DFT results

crystal, case, functional, remark, initial-state chemical shift of the O 1s binding energy from its mean in the defect-free film [eV], initial-state oxygen 1s core-electron binding energy minus that of the same atom without the defect [eV]
amorphous-phase InGaZnO4, "O atom (bonded to 1 In, 1 Ga and 1 Zn; to 1 In, 2 Ga and 1 Zn without the defect; 2.71 Å from the defect) at an O vacancy holding two H (charge +2; as one H on metal and a hydroxyl; the missing O was bonded to 1 In, 1 Ga and 1 Zn; nearest metals Zn at 1.9 Å, Ga at 2.0 Å, In at 2.5 Å, Ga at 2.7 Å and Ga at 3.1 Å)", r2SCAN, "not checked against measurements; a learned potential made the glass; without the cell's charged background, about 0.2 eV higher per unit of positive charge; with the core hole its sign may differ", 0.13, 0.17